Calculated properties

Compound; Symmetry; System; Theory; Remark; VBM depth below vacuum [eV]; experimental value
CsHSe(110); P21/m; 10.8 Å thick film; N12-SX; -; 4.71; -
CsVO3; Pbcm; (010) surface, 6.1 Å film; TASK; -; 6.14; -
PbGe2Br6; -; neutral Pb-on-Ge antisite in a sheet, 27-atom cell; HISS; -; 7.46; -
AuSrAs(11-20); P-6m2; 8.9 Å thick film; DFT (r2SCAN); -; 3.74; -
CsO4Br(001); I41/amd; 7.4 Å thick film; DFT-PBEsol; -; 7.29; -
half-Heusler lithium magnesium nitride(110); -; 7.0 Å thick film; r2SCAN+rVV10; -; 4.30; -
PbMnBr4; P2/m; sheet, 2 layers; r2SCAN+D3(BJ); -; 6.76; -
MnCu2SiS4(100); I-42m; 7.9 Å thick film; HISS; -; 7.00; -
TlCl2Br; Cm; 2D form, number of layers: 2; DFT (LDA); doubtful; 7.42; -
TlFrCl3; -; (110) thin film, approximately 8 Å thick, with I on the outermost Cl sites; DFT-PBEsol; -; 5.42; -
In2HgCu2S5(010); Cm; 7.9 Å thick film; hybrid DFT (HSE06); -; 5.75; -
NbS2F2; P-1; 2D form, number of layers: 2; SG4; -; 5.32; -
BeNaP(100); P4/nmm; 7.5 Å thick film; N12-SX; -; 3.83; -
Mg3SSe2; Immm; (001) surface, 11.4 Å film; r2SCAN+D4; -; 5.22; -
Ag2BeI4(101); I-42m; 16.7 Å thick film; SCAN+rVV10; -; 6.30; -
SnSrS2(100); Pmn21; 4.1 Å thick film; DFT (r2SCAN); -; 4.61; -
LiMnF4; P21/c; (001) surface, 13.1 Å film; DFT (r2SCAN); -; 7.01; -
IrYCa(110); F-43m; 7.1 Å thick film; vdW-DF-cx; -; 2.44; -
lithium zinc phosphate(100); I-4; 4.7 Å thick film; optB88-vdW; -; 7.60; -
BaScAuS3; Cmcm; (110) surface, 3.8 Å film; DFT (r2SCAN); -; 5.07; -
LuNaPo2(11-20); R-3m; 8.8 Å thick film; DFT (r2SCAN); -; 4.81; -
Mo2SSe3; -; sheet; optB88-vdW; doubtful; 5.76; -
InZnAgSe3(010); Cm; 6.2 Å thick film; r2SCAN+D3(BJ)-ATM; -; 5.71; -
LiFrPo(100); P4/nmm; 10.3 Å thick film; DFT-PBEsol; -; 3.69; -
TaPt2Se3Te3; Cm; (010) surface, 7.7 Å film; hybrid DFT (HSE06); -; 5.33; -
BiSbSe3; -; 2D form; DFT-PBEsol; doubtful; 5.63; -
avogadrite (KBF4); Pnma; (100) surface, 13.0 Å film; r2SCAN+rVV10; -; 8.41; -
anatase titanium dioxide(110); I41/amd; 5.3 Å thick film; DFT-PBEsol; -; 7.26; TiO2 (anatase, I41/amd): ionisation energy 7.3 eV (valence band maximum relative to vacuum)
CdMgS2(100); P-4m2; 14.2 Å thick film; r2SCAN+D4; -; 6.32; -
Y2CBr2; R-3m; 2D form, number of layers: 2; DFT (LDA); -; 5.89; -
magnesium bismuthide(0001); R-3c; 14.3 Å thick film; hybrid DFT (HSE06); -; 5.37; -
Cs2PdHgCl6; I4/mmm; (100) surface, 7.4 Å film; hybrid DFT (HSE06); -; 7.00; -